PBEsol gives the neutral Sn_Se defect (next to 2 In and 2 Sn) in rhombohedral In3Sn3Se8 [R-3m] (28 atoms per supercell, pure elements as reference) a defect formation energy of 0.2 eV.
HSE06+BSE predicts that rhombohedral SrSnF6 [R-3m] has a binding energy of the lowest direct exciton of 1.926 eV, an onset of strong absorption (10 per μm) of 5.762 eV, a reflectance at 589 nm of 4.825 % and a refractive index at 589 nm of 1.563.
BLYP predicts that the (110) surface of Hf5Mn4Ga [P4/mmm] (6.7 Å film) (remark: doubtful: it includes the strain energy of another functional's geometry) has a surface energy of 1.5 J/m².
HISS gives tetragonal Sc5CoNi4 [P4/mmm] a net moment of 0.3 μB per atom.
AM05 predicts that the Ti_Ta defect in monoclinic TaAu4 [C2/m] (substitution level 1/6) (remark: doubtful: it includes the strain energy of another functional's geometry) has a substitution energy of -1.6 eV.
PBEsol gives the Au_Pd defect in tetragonal ScPdNi2 [P4/mmm] (substitution level 1/8) (remark: doubtful) a net spin moment of the cell of 3.017 μB.
r²SCAN predicts that the neutral V_Pt defect (site 2 of 4) in tetragonal Sc2Pt9Zn [P4/mmm] (24-atom simulation cell) has a density of states within about 0.4 eV of the Fermi level of 0.630 states/eV per atom.
HSE06 predicts that the Heusler ScPt2In(110) surface (4.6 Å slab) has a theoretical band gap of 0.0 eV.
r²SCAN predicts that monoclinic BaAu3Si [C2/m] has a lattice constant a of 9.233 Å, a lattice constant b of 9.233 Å and a lattice constant c of 5.340 Å.
PBEsol gives the (10-10) surface of Mg3NiIn3Ge2 [P-62m] (6.3 Å film) a density of states within about 0.2 eV of the Fermi level of 0.479 states/eV per atom.
HSE06 gives monoclinic Y2SSe2 [C2/m] a volume of 28 Å³ per atom.
HSE06 predicts that the neutral In_As defect in tetragonal ordered InAs0.25Sb0.75 [I-42m] (32-atom simulation cell) has a theoretical gap between filled and empty levels of 0.000 eV.